1. gas-phase dissociative electron attachment e⁻ + BH2(OtBu) → BH(OtBu) + H⁻: PBE0-D3(BJ)//ωB97X-D3(BJ) (remark: not checked against measurements) minimum energy thermochemically required for the reaction at 0 K 3.61 eV
2. electron-impact ion-pair formation from gas-phase SiClBrI giving SiClBr⁺ and I⁻: PBE0-D3(BJ)//ωB97X-D3(BJ) (remark: not checked against measurements) minimum energy thermochemically required for the reaction at 0 K 7.95 eV
3. gas-phase dissociative electron attachment e⁻ + AcOMe → CH3CO⁻ + OCH3, parent molecule: methyl acetate: r2SCAN-D4//ωB97X-D3(BJ) (remark: not checked against measurements) minimum energy thermochemically required for the reaction at 0 K 3.75 eV
4. the gas-phase dissociative ionization e⁻ + CoBr(CO) → Co(CO) + Br⁺ + 2 e⁻: CCSD(T)//ωB97X-D3(BJ) (remark: not checked against measurements) minimum energy thermochemically required for the reaction at 0 K 15.75 eV
5. gas-phase ion-pair formation e⁻ + AlMe2(NCO) → AlMe(NCO)⁺ + CH3⁻ + e⁻: PBE0-D3(BJ)//ωB97X-D3(BJ) (remark: not checked against measurements) minimum energy thermochemically required for the reaction at 0 K 10.41 eV
6. gas-phase dissociative ionization e⁻ + AuMe(N2) → Au(N2)⁺ (rearranged) + CH3 + 2 e⁻: r2SCAN-D4//ωB97X-D3(BJ) (remark: not checked against measurements) minimum energy thermochemically required for the reaction at 0 K 11.63 eV
7. the gas-phase dissociative ionization e⁻ + Ru(O)H → RuH⁺ + O + 2 e⁻: PBE0-D3(BJ)//ωB97X-D3(BJ) (remark: not checked against measurements; a ground state's spin is unsure) minimum energy thermochemically required for the reaction at 0 K 13.06 eV
8. gas-phase dissociative electron attachment e⁻ + Co(CO)(NO)(NCMe) → Co(NO)(NCMe)⁻ + CO, NCMe: acetonitrile: r2SCAN-D4//ωB97X-D3(BJ) (remark: not checked against measurements) minimum energy thermochemically required for the reaction at 0 K 0.66 eV